DFT results

DFT (r2SCAN) run on In2Al intermetallic (P-3) finished: average volume per atom = 23 Å3/atom
DFT (r2SCAN) run on Cr3Mn3In2 intermetallic (P4mm) finished: formation energy per atom = 0.0 eV/atom
r2SCAN+rVV10 run on GeW2S6 (C2) finished: computed E_gap = 1.3 eV
r2SCAN+rVV10 run on aluminum titanium sulfide AlTiS3 (Cm) finished: formation energy per atom = -1.4 eV/atom